Simulation summary

[PBE] trigonal TaSi₃C₄ (P3m1, no. 156): formation energy = -0.08 eV/atom
[SevenNet-0 (machine-learned potential)] trigonal Ge₁₁Si (P3m1, no. 156): shear modulus (Hill average) = 17.45 GPa, Young's modulus (Hill average) = 46.87 GPa, elastic constant C11 = 70.22 GPa, elastic constant C12 = 35.40 GPa, elastic constant C13 = 37.44 GPa, elastic constant C33 = 90.64 GPa
[LDA] trigonal Sc₂Ge₂Se₅ (P3̄m1, no. 164): hole mass (harmonic mean over directions) = 0.856 m_e
[PBE] LaCr6Sn5 (R-3m): net magnetic moment = 0.16 μB/atom
[rVV10] rhombohedral Ge₂BiSbSe₅ (R3m, no. 160), biaxially strained by +0.5% in the (0001) plane (remark: doubtful: the gap is so narrow that the bands may be crossed or inverted): calculated smallest direct gap = 0.244 eV
[PBE] tetragonal Pb₂ZnS₂Te (I4mm, no. 107): density of states within about 0.2 eV of the Fermi level = 0.201 states/eV per atom
[PBE+rVV10L] cubic Mo₄GaSe₈ (F4̄3m, no. 216): largest spin moment on one atom = 0.247 μB
[vdW-DF-cx] GaVTe4 (P-6m2) (remark: doubtful: the cell's symmetry or starting geometry may have kept it from a lower structure): density of states within about 0.2 eV of the Fermi level = 0.699 states/eV per atom, spin polarisation near the Fermi level = -7.90 %, largest spin moment on one atom = 0.818 μB
[PET-OMat-S+D3(BJ) (machine-learned potential)] monoclinic As₂Se₃ (C2/m, no. 12), biaxially strained by -1% in the (100) plane: energy relative to the unstrained cell = 1.314 meV/atom, mean in-plane stress, positive in tension = -0.932 GPa
[r2SCAN+D3(BJ)] beta-ZrNCl, biaxially strained by -1.5% in the (0001) plane: mean electron effective mass = 0.77 m_e
[PBE] rhombohedral KNbO3 (R3m): shear modulus (Hill average) = 33.08 GPa, Young's modulus (Hill average) = 89.41 GPa, elastic constant C11 = 197.6 GPa, elastic constant C12 = 70.05 GPa, elastic constant C13 = 43.99 GPa
[PET-OMat-S (machine-learned potential)] rhombohedral Zr₃Ge₃N₈ (R3, no. 146): volume = 13.3 Å³/atom
[PBEsol] rhombohedral Pb₄SeTe₃ (R3m, no. 160): volume = 41.6 Å³/atom
[r2SCAN] V2NbN3 (P-3m1): density of states within about 0.2 eV of the Fermi level = 0.702 states/eV per atom
[LDA] trigonal WReS₃Se (P3m1, no. 156): formation energy = -0.61 eV/atom
[PBE] tetragonal MnS (I4̄m2, no. 119), biaxially strained by +1% in the (001) plane: largest spin moment on one atom = 3.882 μB, energy relative to the unstrained cell = 0.814 meV/atom, mean in-plane stress, positive in tension = 0.628 GPa; vs experimental value: unstrained MnS (α, Fm-3m): ordered moment = 5 μB (for Mn, low temperature, neutron diffraction)
[PBEsol] Ti7C3N4 (I4mm), at 4.5 GPa: lattice constant a = 2.983 Å, lattice constant c = 29.59 Å, density = 5.386 g/cm³, mean distance to the nearest neighbour = 2.099 Å, shortest distance from N to its first shell of neighbours = 2.083 Å, longest distance from N to its first shell of neighbours = 2.131 Å
[GFN1-xTB (tight binding)] trigonal InGaN₂ (P3m1, no. 156), biaxially strained by +3% in the (112̄0) plane: energy relative to the unstrained cell = 13.14 meV/atom, mean in-plane stress, positive in tension = 4.580 GPa
[HSEsol] tetragonal TiGeO₄ (P4̄m2, no. 115), with the lattice vectors of HfGeO₄: calculated smallest direct gap = 2.582 eV
[SevenNet-l3i5+D3(BJ) (machine-learned potential)] trigonal Cd₅HgZn₂Se₈ (P3m1, no. 156), ε_[0001] = -1%, uniaxial: volume = 27.3 Å³/atom
[r2SCAN] Ca3SnSe4 (Pmmm): mean electron effective mass = 0.17 m_e
[PBE] trigonal YbReMnSb₂ (P3m1, no. 156), ε_[0001] = +0.75%, uniaxial (remark: 4f moments left out): density of states within about 0.2 eV of the Fermi level = 0.477 states/eV per atom, spin polarisation near the Fermi level = 50.13 %, largest spin moment on one atom = 2.547 μB, energy relative to the unstrained cell = 0.075 meV/atom, uniaxial stress, positive in tension = 0.381 GPa
[HSE06] orthorhombic Cd₃SSe₂ (Immm, no. 71): calculated smallest direct gap = 0.439 eV
[LDA] trigonal Sc₂Ge₂Te₅ (P3̄m1, no. 164) (remark: doubtful: it includes the strain energy of another functional's geometry): formation energy = -0.64 eV/atom